Calculated properties

Ti4Co7Ge6 (Im-3m), W_Ge defect, 1 in every 12 substituted
functional: r²SCAN
density of states within about 0.4 eV of the Fermi level: 0.572 states/eV per atom

CuGeAsTe (R3m), Si substituting for As, 1 in 7
functional: DFT-LDA
density of states within about 0.4 eV of the Fermi level: 0.276 states/eV per atom

PtAg5 (P4/mmm), neutral Pt vacancy, 24-atom cell
functional: MS-B86bl
density of states within about 0.4 eV of the Fermi level: 0.358 states/eV per atom

Hf2RuZn (P4/mmm), neutral Ru vacancy, 32-atom cell
functional: GGA-PBEsol
density of states within about 0.4 eV of the Fermi level: 0.492 states/eV per atom

TiAu2Sn (P4/mmm), V_Sn^0 defect, periodic cell with 32 atoms
functional: rev-vdW-DF2
density of states within about 0.4 eV of the Fermi level: 0.852 states/eV per atom

Fe6CoNi5 (P4/mmm), Ru substituting for Co, 1 in 4
functional: r²SCAN
density of states within about 0.4 eV of the Fermi level: 0.732 states/eV per atom
spin polarisation near the Fermi level: -59.27 %
net spin moment of the cell: 87.95 μB
largest spin moment on one atom: 2.985 μB

TiWMoAl9 (Fmm2), V_Al^0 defect (next to 8 Al, 2 Mo and 2 Ti), periodic cell with 36 atoms
functional: optB88-vdW
density of states within about 0.4 eV of the Fermi level: 0.276 states/eV per atom

KCr4O8 (I4/m), Fe_Cr defect, 25% Fe doping
functional: r²SCAN
density of states within about 0.4 eV of the Fermi level: 0.245 states/eV per atom
spin polarisation near the Fermi level: 66.76 %